Simulation summary

surface reaction RhH(PF3)3_ads → RhH(PF3)2_ads + PF3_ads over Rh(111) | RPBE//rev-vdW-DF2 (remark: this method puts whole depositions too far uphill; a bond is so stretched that an adsorbate may be little more than its pieces; a ligand is bound by another atom than usual) | reaction energy with each species adsorbed separately: -0.65 eV
clean Mo(110), reaction [C4H9O3P]H* + HfCl4 → [C4H9O3P]HfCl3* + HCl at a full inhibitor layer of butylphosphonic acid (bound by BuPO3H2 → PC4H10O3* + ½ H2; 5.9 per nm²), less one molecule per cell,, surface cell area 1.54 nm² | r²SCAN+rVV10 (remark: not checked against measurements; the reference layer relaxed to a lower form) | reaction energy between isolated reactants and isolated products: 1.72 eV
Si(100)-(2×1):H with one H on each dimer atom, etch step (*Ge)2(*GeH)SiH + F2(g) → (*Ge)(*GeH)SiHF + *GeF (F2 breaking the Si-Ge back bond; Ge in place of three of the site's Si neighbours), 1.18 nm² supercell | ωB97M-V//r²SCAN+rVV10 (remark: not checked against measurements) | reaction energy referenced to the separated reactants: -6.34 eV
methylated a-SiO2 (SiOCH model) with 2.8 Si-CH3 and 1.4 OH per nm², reaction O-H* + Ru(EtCp)(NC4H4) → O-Ru(EtCp)* + pyrrole (Ru(EtCp)(NC4H4) = (ethylcyclopentadienyl)(pyrrolyl)ruthenium) at a full inhibitor layer of bis(dimethylamino)dimethylsilane (bound by SiMe2(NMe2)2 + H* → SiC4H12N* + C2H7N; 0.7 per nm²), surface cell area 1.45 nm² | optB88-vdW//r²SCAN+rVV10 (remark: not checked against measurements; one patch of a glass that a learned potential made; the slab may have a lower form) | reaction energy before product desorption, relative to the separated reactants: 0.08 eV | reaction energy between isolated reactants and isolated products: 0.98 eV
clean Ru(0001), reaction C2H3O2* → C2H3O* + O* at a full inhibitor layer of acetic acid (bound by AcOH → C2H3O2* + ½ H2; 7.6 per nm²), surface cell area 1.57 nm² | rev-vdW-DF2//r²SCAN+rVV10 (remark: r2SCAN+rVV10 missed its lab check on layers' densities and losses; other bonds change too; the products may lie far above their lowest places) | E_rxn, adsorbed final state: 2.01 eV
a-Si3N4 surface bearing 4.3 NH2 groups and 4.3 NH groups per nm², reaction Ru(tmm)(CO)3 → Ru(tmm)(CO)2* + CO (Ru(tmm)(CO)3 = tricarbonyl(trimethylenemethane)ruthenium) at a full inhibitor layer of benzenethiol (bound by PhSH + NH2* → C6H5S* + NH3; 3.4 per nm²), surface cell area 1.16 nm² | r²SCAN+rVV10 (remark: not checked against measurements; its edge-sharing tetrahedra may be unusually reactive; one patch of a glass that a learned potential made; the slab has a lower form) | reaction energy before product desorption, relative to the separated reactants: 2.47 eV | reaction energy between isolated reactants and isolated products: 2.63 eV
decomposition of adsorbed C2H2 to adsorbed CHC and adsorbed H on aluminum-terminated θ-CuAl2(001) with 13.7 preadsorbed oxygen atoms per square nanometer, supercell area of 1.46 nm² | RPBE//rev-vdW-DF2 (remark: not checked against measurements; the surface itself rearranges; the layer rearranges into a lower form than its reference; an adsorbed state may be short-lived; the layer has a lower arrangement that the search missed; may include a further rebuilding of the surface) | reaction energy with each species adsorbed separately: -0.76 eV
C2H5(ads) → C2H4(ads) + H(ads) on Si-terminated Mo3Si(110) | r²SCAN+rVV10//rev-vdW-DF2 (remark: not checked against measurements) | reaction energy with each species adsorbed separately: 0.74 eV
otherwise H-covered GaN(0001), reaction NH2* + H* → NH3(g) (recombinative desorption) at two neighbouring top atoms (Al-NH2 and Ga-H), H on three top atoms in four, 1.05 nm² cell | r²SCAN+rVV10 (remark: not checked against measurements) | reaction energy to the separated products: 3.17 eV | reaction energy ΔE before by-product desorption, products adsorbed: 0.97 eV | product desorption energy: 2.20 eV
SiH3Br* → SiH3* + Br* on the Si-terminated tetragonal MoSi2(112) surface | rev-vdW-DF2 (remark: not checked against measurements) | reaction energy with each species adsorbed separately: -1.21 eV
Mo(NH3)(CO)4* dissociation to Mo(NH3)(CO)3* + CO* on β-Mo2N(001) (Mo/N termination) | RPBE//rev-vdW-DF2 (remark: this method puts whole depositions too far uphill) | reaction energy with each species adsorbed separately: 0.11 eV
Cu2O(100) with 5.6 bridging OH per nm² (a model of copper's native oxide), reaction Ru(PhEt)(Et-chd) → C16H21Ru* + H* (by C-H scission; Ru(PhEt)(Et-chd) = (1-ethyl-1,4-cyclohexadiene)(ethylbenzene)ruthenium), 1.43 nm² cell | HSE06-D3(BJ)//r²SCAN+rVV10 (remark: not checked against measurements) | reaction energy before product desorption, relative to the separated reactants: 0.16 eV